Calculated properties

## orthorhombic ThBa2O4 (Pbam)
r2SCAN results
modulus of rigidity (G): 39 GPa
elastic modulus (E): 102 GPa

## L12 Pt3Mg, V_Mg^× center
r2SCAN results
change in total cell magnetization due to one vacancy: 0.00 μB

## orthorhombic BiZr2Sc (Cmcm)
r2SCAN, with faces that a learned potential relaxed and DFT didn't results
E_f (5 nm NP, from slabs relaxed by MLIP, not DFT): -0.196 eV per atom

## monoclinic potassium digermanate (C2/c)
r2SCAN+rVV10 results
calculated direct gap Eg^dir: 3.64 eV